Formula & Case & Functional & Remark & Result \\
\hline
clean (0001) surface of cobalt & Cl atom (in Cl2Si; bonded to Si) of reacted SiHCl3 (split into Cl2Si (on Co), H (on Co) and Cl (on Co)), at a coverage of 1.19/nm² & r²SCAN ΔSCF on r²SCAN+rVV10 geometries & not checked against measurements; other products may be lower & Cl 2p3/2 CLS vs. Si-bonded Cl in gas-phase SiHCl₃ (WF of the adsorbate-free surface added) -2.66 eV; ΔBE_initial(Cl 2p3/2) vs. Cl bonded to Si in SiHCl₃(g), with Φ of the adsorbate-free surface added -0.09 eV; core-hole screening part of the Cl 2p3/2 CLS relative to Cl bonded to Si in an isolated SiHCl₃ molecule, with the pre-adsorption surface work function added to the binding energy -2.57 eV \\
Ir(111)-(2×2) with 0.25 ML of O in fcc sites & Cl atom (in Cl5W; bonded to W, and to Ir of the surface; one of 2 alike) of reacted WCl6 (split into Cl5W (on Ir and O) and Cl (on Ir)), at a coverage of 0.98/nm² & PBEsol ΔSCF on r²SCAN+rVV10 geometries & not checked against measurements; other products may be lower & Cl 2p3/2 CLS vs. W-bonded Cl in gas-phase WCl₆ (WF of the adsorbate-free surface added) -1.64 eV \\
clean (0001) surface of ruthenium & Cl atom (in Cl3OW; bonded to W, and to Ru of the surface) of reacted WOCl4 (split into Cl3OW (on Ru) and Cl (on Ru)), at a coverage of 0.99/nm² & RPBE ΔSCF on r²SCAN+rVV10 geometries & not checked against measurements; other products may be lower & Cl 2p3/2 CLS vs. W-bonded Cl in gas-phase WOCl₄ (WF of the adsorbate-free surface added) -1.90 eV \\
HfO₂ (amorphous, 6.7 surface OH per nm²) & Cl atom (bonded to Mo; one of 2 alike) of intact adsorbed MoOCl4, at a coverage of 0.84/nm² & HSE06 ΔSCF on r²SCAN+rVV10 geometries & not checked against measurements; one small patch, and a learned potential made the glass; at best metastable, as a reacted form is lower; a bond of the surface opens; less sure, as electrons probably drifted into a level that the hole pulls down & Cl 2p3/2 core-electron binding energy shift (ΔCEBE) relative to Cl bound to Mo in an isolated MoOCl₄ molecule -2.44 eV \\